DFT results

HSE06@PBE predicts that lithium indate (LiInO2) (space group I4_1/amd) (-1% (001) biaxial strain) has a calculated lowest direct band-gap energy E_dir of 4.073 eV.
PBE0 gives AlB2N2P (space group P3m1) (+1.5% (0001) biaxial strain, out-of-plane dimension fixed) a calculated lowest direct band-gap energy E_dir of 3.018 eV.